First-principles data

Q: What does r2SCAN meta-GGA give for Sc₅Zr₅Ga₆ [Amm2]?
A: The electrons per atom (filled shells, Sc 3d) is 1.8, the band centre from the Fermi level (filled shells, Sc 3d) is -1.33 eV, the electrons per atom (filled shells, Zr 4d) is 2.9, the band centre from the Fermi level (filled shells, Zr 4d) is -1.26 eV, the electrons per atom (filled shells, Ga 4s) is 1.2 and the band centre from the Fermi level (filled shells, Ga 4s) is -6.18 eV.

Q: What does r2SCAN meta-GGA give for CaY₂Au [Cmcm]?
A: The electrons per atom (filled shells, Y 4d) is 2.2, the band centre from the Fermi level (filled shells, Y 4d) is -1.25 eV, the electrons per atom (filled shells, Au 5d) is 9.6 and the band centre from the Fermi level (filled shells, Au 5d) is -5.08 eV.

Task: estimate the r2SCAN meta-GGA result for La3Ni2RhPt6 [R-3m].
Answer: electrons per atom (filled shells, La 5d) 2.2, band centre from the Fermi level (filled shells, La 5d) -3.23 eV, electrons per atom (filled shells, La 4f) 0.2, band centre from the Fermi level (filled shells, La 4f) -2.31 eV, electrons per atom (filled shells, Ni 3d) 8.8 and band centre from the Fermi level (filled shells, Ni 3d) -1.69 eV

Task: estimate the r2SCAN meta-GGA result for SrZnAs₂O₇ [P2₁/c].
Answer: electrons per atom (filled shells, Zn 3d) 9.9, band centre from the valence band top (filled shells, Zn 3d) -3.83 eV, electrons per atom (filled shells, As 4s) 0.5, band centre from the valence band top (filled shells, As 4s) -8.50 eV, electrons per atom (filled shells, As 4p) 1.2 and band centre from the valence band top (filled shells, As 4p) -4.63 eV

Q: What does r2SCAN meta-GGA give for Ba₂SrLaO₄ [P2/m]?
A: The electrons per atom (filled shells, O 2p) is 5.1 and the band centre from the Fermi level (filled shells, O 2p) is -4.42 eV.

Q: What does r2SCAN+rVV10 give for Y4SiTe2S [P2/m]?
A: The electrons per atom (filled shells, Y 4d) is 2.1, the band centre from the Fermi level (filled shells, Y 4d) is -3.20 eV, the electrons per atom (filled shells, Si 3p) is 3.2, the band centre from the Fermi level (filled shells, Si 3p) is -2.06 eV, the electrons per atom (filled shells, Te 5s) is 1.6 and the band centre from the Fermi level (filled shells, Te 5s) is -12.37 eV.

Task: estimate the r2SCAN meta-GGA result for V₁₂Zn₃Ga [Pmmm].
Answer: electrons per atom (filled shells, V 3d) 4.0, band centre from the Fermi level (filled shells, V 3d) -1.52 eV, electrons per atom (filled shells, Zn 3d) 9.9, band centre from the Fermi level (filled shells, Zn 3d) -7.31 eV, electrons per atom (filled shells, Ga 4s) 1.2 and band centre from the Fermi level (filled shells, Ga 4s) -7.37 eV

Q: What does r2SCAN meta-GGA give for Mg₃ZrZn₄ [P4/mmm]?
A: The electrons per atom (filled shells, Zr 4d) is 4.1, the band centre from the Fermi level (filled shells, Zr 4d) is -1.89 eV, the electrons per atom (filled shells, Zn 3d) is 10 and the band centre from the Fermi level (filled shells, Zn 3d) is -7.62 eV.

Task: estimate the r2SCAN meta-GGA result for NiZnSb [F4̄3m].
Answer: electrons per atom (filled shells, Ni 3d) 9.0, band centre from the Fermi level (filled shells, Ni 3d) -2.10 eV, electrons per atom (filled shells, Zn 3d) 10, band centre from the Fermi level (filled shells, Zn 3d) -7.51 eV, electrons per atom (filled shells, Sb 5s) 1.7 and band centre from the Fermi level (filled shells, Sb 5s) -10.02 eV

Q: What does r2SCAN+rVV10 give for C₁₆H₁₂N₄O₂S [P1̄]?
A: The electrons per atom (filled shells, N 2p) is 2.9, the band centre from the valence band top (filled shells, N 2p) is -5.55 eV, the electrons per atom (filled shells, S 3p) is 3.1 and the band centre from the valence band top (filled shells, S 3p) is -5.06 eV.

Q: What does r2SCAN meta-GGA give for Li₁₄Mn₂S₉ [P3̄]?
A: The electrons per atom (filled shells, Mn 3d) is 5.4, the band centre from the valence band top (filled shells, Mn 3d) is -2.19 eV, the electrons per atom (filled shells, S 3p) is 5.3 and the band centre from the valence band top (filled shells, S 3p) is -2.18 eV.

Q: What does r2SCAN meta-GGA give for Ca₂Zn₃Al [Fmmm]?
A: The electrons per atom (filled shells, Zn 3d) is 10, the band centre from the Fermi level (filled shells, Zn 3d) is -7.22 eV, the electrons per atom (filled shells, Al 3p) is 3.5 and the band centre from the Fermi level (filled shells, Al 3p) is -1.77 eV.